Simulation summary

AlInSc(11-20) surface (P-6m2), 11.6 Å film / r2SCAN+D3(BJ) / near-Fermi-level density of states (DOS, window half-width ≈ 0.2 eV): 0.519 states/eV per atom
TiCu2Al (Fm-3m), Mn substituting for Ti, 1 in 8 / DFT (r2SCAN) / unit-cell edge length a: 5.976 Å / ⟨d_NN⟩ (dopant site, 8-fold coordination): 2.577 Å / change in average atomic volume: -0.234 %
Al5Co2Ni3 (P4/mmm), neutral nickel vacancy (site 2 of 2), 40-atom cell / optB88-vdW / near-Fermi-level density of states (DOS, window half-width ≈ 0.4 eV): 0.495 states/eV per atom
DyNiSb2 (P4/nmm) / MS-PBEl / magnetic moment per atom: 1.20 μ_B/atom